Compound & Space group & System & Theory & Remark & Result \\
\hline
cubic Y2O3 & Ia-3 & vanadium (V, which isn't a vacancy) on Y's site, on the Y site with 6 O neighbours at a mean 2.28 Å, net spin 2 μB at charge 0 and 3 μB at charge -1 & HSE06 & such barriers missed their lab check, and real ones can be far lower & classical e⁻ capture barrier (CCD curve crossing, q$_{initial}$ = 0) 0.02 eV; Marcus barrier for conduction-band electron capture by the 0 charge state 0.02 eV \\
gas-phase oxidative addition Ir(C$_2$H$_4$)(acac) + CH$_3$OH → IrH(C$_2$H$_4$)(CH$_3$O)(acac), acac = pentane-2,4-dionate & - & acac: acetylacetonate & ωB97X-D3(BJ) & - & interatomic distance of the former O–H bond in the product 2.92 angstrom; residual O···H Mayer bond order in the product after cleavage of that bond 0.03; new Ir–O bond length in the product 1.94 angstrom; Mayer bond order of the product's new iridium–oxygen bond 0.82; new Ir–H bond length in the product 1.53 angstrom; Mayer bond order of the product's new iridium–hydrogen bond 0.96 \\
the aqueous cleavage of the Si-N bond of Si(NH2)2(OH)-NHSiH3 (a cluster model of silicon nitride) by F⁻ & - & 2 further explicit waters, etchant at 1 mol/L, associative path & ωB97M-V/C-PCM//B3LYP-D4 & this method missed its lab check & Gibbs free energy of association of the separated reactants into the reactant complex at 25 °C 15.6 kJ mol⁻¹; G(TS1) − G(separated reactants) for Si–F formation at 25 °C 51.8 kJ mol⁻¹; ΔG(INT1, adduct) at 25 °C relative to separated reactants 20.5 kJ mol⁻¹; G$_{rel}$ of the 2nd TS (H transfer, 25 °C, reference: reactants at infinite separation) 61.9 kJ mol⁻¹; Gibbs free energy of the second intermediate (adduct) relative to the separated reactants at 25 °C 66.4 kJ mol⁻¹; Gibbs energy ΔG of the post-reactive complex relative to the reactants at infinite separation (25 °C) 8.9 kJ mol⁻¹ \\
amorphous Ga-Zn-O with Ga:Zn = 5:1 & - & O atom (bonded to 2 Ga and 1 Zn; 2.73 Å from the defect) at interstitial H (charge +1; as a hydroxyl; nearest metals Ga at 2.3 Å, Zn at 2.3 Å, Ga at 2.6 Å, Ga at 2.7 Å and Ga at 2.8 Å) & LAK on r2SCAN geometries & such values missed their lab check; a learned potential made the glass; includes a lasting rearrangement of the glass & ¹⁷O C_Q -2.89 MHz \\
vacancy-compensated Gd-doped Pca2₁ HfO$_2$, Gd on 6.25% of cation sites and vacancies on 1.56% of O sites & - & in-plane lattice fixed to the polar phase's (001) plane at 0% biaxial strain, most stable orientation of this phase, one Hf$_{30}$Gd$_2$O$_{63}$ special quasirandom structure & r2SCAN & not checked against measurements & energy difference from the polar Pca2_1 film, E − E$_{film}$(Pca2_1) 0.0 meV per formula unit \\
H$_2$O$_2$-mediated oxidation of the silicon model compound SiH(SiH$_3$)$_2$–H at the Si–H bond in aqueous solution & - & stepwise oxidation mechanism, 2 additional explicit waters, etchant concentration 1 mol/L & ωB97M-V/C-PCM//B3LYP-D4 & this method missed its lab check & effective activation Gibbs energy at 25 °C (maximum rise above the lowest preceding minimum, reactants included) 145.2 kJ mol⁻¹; log10 of the Eyring rate constant per bond (s⁻¹) at 25 °C and 1 M etchant -12.6 \\
amorphous In-Ga-Zn oxide (In:Ga:Zn = 3:1:2) & - & H on metal at an O vacancy holding one H (charge +1) & HSE06 on r2SCAN geometries & such values missed their lab check, which had only other elements; a learned potential made the glass; some sites aren't minima in HSE06; some sites include a lasting rearrangement of the glass & absolute ²H quadrupole coupling constant C_Q, averaged over 21 sites 0.051 MHz; ²H nuclear quadrupole coupling constant C_Q (absolute value, minimum over 21 sites) 0.032 MHz; ²H C_Q magnitude (max. of 21 sites) 0.074 MHz; 1σ dispersion in the magnitude of C_Q (e²qQ/h) for ²H over 21 sites 0.012 MHz \\
a-InGaZnO (In:Ga:Zn = 10:1:1) & - & O atom (bonded to 4 In at 2.11 to 2.48 Å), pristine, quenched model 7 & HSE06 on r2SCAN geometries & such values missed their lab check; a learned potential made the glass & ¹⁷O C_Q 2.16 MHz \\
monoclinic (P21/c) ZrO2 with Zn on 6.25% of the cation sites and Mo on 6.25% of the cation sites & - & stress-free, one quasi-random Zr28Zn2Mo2O64 cell & r2SCAN+rVV10 & - & mean Z* of Zn 2.58 e; mean Z* of Zr 5.36 e; mean Z* of Mo 6.59 e; mean Z* of O -2.63 e \\
hydroxylated (010) face of beta-Ga$_2$O$_3$ bearing 5.8 terminal and 5.8 bridging OH groups per square nanometer & - & C atom (in C3H9Si; bonded to 3 H and Si; one of 3 alike) of reacted SiMe3Cl (split into C3H9Si (on O) and Cl (on Ga)), at a coverage of 0.73/nm² & HSE06 ΔSCF on r2SCAN+rVV10 geometries & not checked against measurements; other products may be lower & C 1s binding energy minus that of C bonded to 3 H and one Si in Si(CH3)3Cl gas -0.72 eV \\
gas-phase abstraction Cu(hfac)(vtms) + H → Cu(Si(CH2)(CH3)2(CHCH2))(hfac) + H2 & - & hfac: hexafluoroacetylacetonate, vtms: vinyltrimethylsilane, SiC5H12 & transition-state theory with Eckart tunneling on PW6B95-D3(BJ)//ωB97X-D3(BJ) & not checked against measurements & log10(k$_∞$/cm³ molecule⁻¹ s⁻¹) at 100 °C -14.5; log10(k$_∞$/cm³ molecule⁻¹ s⁻¹) at 200 °C -13.8; log10(k$_∞$/cm³ molecule⁻¹ s⁻¹) at 300 °C -13.2; log10(k$_∞$/cm³ molecule⁻¹ s⁻¹) at 400 °C -12.8 \\
gaseous V(SiH3)3⁻ & - & quartet, rearranged, anion of: tris(silyl)vanadium & ωB97X-D3(BJ) & - & stockholder (Hirshfeld) charge on V 0.16 e; Hirshfeld spin density on V 2.83 \\
a-InGaZnO (In:Ga:Zn = 1:2:1) & - & O atom (neighbours Ga at 1.94 Å (which has 5 O), Zn at 2.09 Å (4 O), In at 2.23 Å (6 O), In at 2.38 Å (6 O)), quenched, defect-free, sample ID 7, 1 eV broadening applied, energy calibrant: measured ZnO peak & r2SCAN with a full core hole & not checked against measurements; a learned potential made the glass & O K-edge absorption intensity at the top of peak 1 of 3 (as a cross section) 1.09 Mb; oxygen K-edge photoabsorption cross section at peak 2 of 3 0.77 Mb; O K-edge XAS peak height (absolute cross section, 3rd of 3 peaks) 0.84 Mb \\
hexagonal GaN & - & Cd dopant on a Ga site next to a Mn dopant on a Ga site, charge +1, spin 1, about Cs symmetry, nucleus: Mn with 4 N at 1.74 to 1.83 Å, part of the defect and with the most spin & HSE06 & - & site spin magnetisation (Voronoi-cell integration) 2.210 electrons; s-orbital spin population in the atom's PAW sphere 0.016 electrons; p-orbital spin population in the atom's PAW sphere -0.006 electrons; atomic d spin population ρ$_d$ (PAW sphere) 2.172 electrons \\
reaction Ru(CH2CHCH2)2(cod)* → Ru(CH2CHCH2)(CH2CHCH)(cod)* + H* on Ru(0001) precovered with 7.5 O per nm² & - & 1.59 nm² cell, cod: 1,5-cyclooctadiene & rev-vdW-DF2 & - & carbon-hydrogen distance in the activated complex (bond being broken) 1.69 angstrom; imaginary frequency of the transition state (magnitude, rigid slab) 706 1/cm; transition-state net Bader charge of the adsorbate 0.28 e; ZPE correction to the forward barrier -0.15 eV \\
Sc/Mo co-doped tetragonal HfO$_2$ (P42/nmc) with 12.5% Sc and 6.25% Mo on the cation sites & - & fully relaxed, single Hf$_{26}$Sc$_4$Mo$_2$O$_{64}$ SQS & r2SCAN+rVV10 & the tetragonal cell is distorted, and is tetragonal only on average & mean Z* of Sc 4.04 e; mean Z* of Hf 5.31 e; mean Z* of Mo 6.12 e; mean Z* of O -2.60 e \\
Cp adsorbed on Al-terminated Ni2Al3(10-11) & - & - & rev-vdW-DF2 & - & adsorbate net charge from Bader charge analysis -1.93 e; adsorbate-induced work function change, one adsorbate per 1.21 nm² -0.03 eV; ω$_{max}$ of the adsorbate (harmonic) 3091 1/cm \\
splitting of chemisorbed Rh(PF$_3$) into a rhodium adatom and adsorbed PF$_3$ on Rh(100) & - & - & r2SCAN+rVV10//rev-vdW-DF2 & the same calculation in rev-vdW-DF2 missed its lab check; a ligand is bound by another atom than usual; the saddle is mainly another motion than the bond's breaking & activation barrier relative to the adsorbed reactant 0.02 eV \\
the reaction ScCp2Cl* → Sc(cyclo[CCHCHCHCH])CpCl* + H* on Al/Sc-terminated Al3Sc(111) precovered with 10.3 Sc per nm² & - & 2.03 nm² cell & r2SCAN+rVV10//rev-vdW-DF2 & the same calculation in rev-vdW-DF2 missed its lab check on clean surfaces' barriers; the surface itself rearranges; it binds differently on the clean surface & difference in gas-referenced transition-state energy between the covered and clean surfaces (covered − clean) -2.41 eV \\
TiN(111), with a full layer of NH in the places of the next N & - & reaction N-H* + Hf(NEtMe)4 → N-Hf(NEtMe)3* + HNEtMe (first ligand exchange), 0.93 nm² surface cell & r2SCAN+rVV10 & this method missed its lab check on barriers; crowded by its periodic images; includes a rearrangement after desorption & overall energy barrier including desorption (largest rise from any state to a later one) 1.13 eV \\
a-InGaZnO (In:Ga:Zn = 3:1:1) & - & In atom (bonded to 6 O; 3.64 Å from the defect) at an O vacancy (charge +2; the missing O was bonded to 3 In and 1 Zn; nearest metals In at 2.5 Å, In at 2.6 Å, Zn at 2.7 Å, In at 2.9 Å and In at 3.4 Å) & HSE06 on r2SCAN geometries & such values missed their lab check, which had only other elements; a learned potential made the glass & nuclear quadrupole interaction constant C_Q(¹¹⁵In) -281 MHz \\
ZrB2 & P6/mmm & dissolved Si, rich limits set by the pure elements or spontaneous vacancies, ignoring other compounds & RPBE on r2SCAN geometries & the same calculation in r2SCAN missed its lab check; may not be converged with the cell's size; this route is in doubt & activation energy for Zr-vacancy-mediated diffusion at equilibrium under Zr-rich conditions, referenced to the most stable site 13.52 eV; equilibrium E$_a$ for Zr-vacancy-assisted diffusion from the ground-state site, B-rich 6.05 eV \\
parallel-plate capacitor of wurtzite-type Al$_{0.67}$Sc$_{0.33}$N(0001) with both Pt(111) plates grounded & - & 8 cation planes, ordered alloy with zigzag chains of the minority cation, fcc Pt strained to the film, abrupt single-domain model, first metal plane of the top electrode replaced by Nb, polarization pointing toward the top interface & r2SCAN+rVV10 & the same calculation in HSE06 missed its lab check; an electrode reconstructed & electron injection barrier at the electrode from which the polarization points away 1.84 eV; Φ$_n$ (P pointing toward the interface) 1.68 eV; depth of the valence-band maximum below the electrode Fermi level (P away from the interface) 1.42 eV; p-type SBH (polarization into the interface) 1.58 eV \\
interstitial hydrogen near the interface between HfSiO$_4$ and Si(001) & - & 4.1 Å into the amorphous HfSiO4 from interface 2, the lower (001) face of Si against HfSiO4, bonded to 1 O at charge +1, bonded to 1 Hf + 1 Si at charge -1 & r2SCAN & one site in one model; one charge is only metastable; includes a wider rearrangement of the stack; the same calculation in HSE06 missed its lab check & E$_t$ − E$_v$ (+1/-1), Si 0.81 eV \\